potassium tetrafluoromanganate(III) [Cmc21, orthorhombic], element: K by r²SCAN+U -> binding energy averaged over all K atoms in the crystal 5.51 eV per atom, average voltage for complete potassium deintercalation 5.51 V, volume expansion on K insertion, relative to the empty host 32.0 %, energy above the convex hull of competing phases for the host emptied of all potassium 7 meV atom⁻¹, average voltage for full K extraction 5.51 V